Simulation summary

zinc-blende AsGa, Ga-site vanadium, charge 0, spin 1, about Td symmetry, nucleus: As with 3 Ga at 2.45 to 2.46 Å and 1 V at 2.47 Å, 2.47 Å from the atom with the most spin, mean of 4 alike / DFT-HSE06 (remark: the isotropic part lacks core polarization; in a test radical the isotropic part was over 25% off the all-electron value) / ⁷⁵As A-tensor principal value closest to zero: -44.9 MHz / ⁷⁵As A-tensor principal value (second largest in magnitude): -44.9 MHz / principal HFCC A(⁷⁵As), greatest in magnitude: -70.4 MHz